Computed values

V3O2Te4 [#12] by r2SCAN+rVV10 (remark: the magnetic order is undecided) -> maximum local moment m_max 2.21 μ_B, saturation magnetization 0.29 T, absolute spin polarisation at the Fermi level 76 %, energy by which FM order is favored over the best competing order 3 meV per magnetic atom
Sr2PdSn6 (1 1 2) [#64] by DFT-PBEsol -> surface formation energy 0.71 J/m²
NaLa2IrO6 [#14] by DFT (r2SCAN) -> energy cost of O2 loss 3.40 eV per molecule, first-stage gravimetric O2 release capacity 4.5 %
beta-zinc molybdate (0 1 0) by r2SCAN+rVV10 -> valence band maximum below the vacuum level 7.40 eV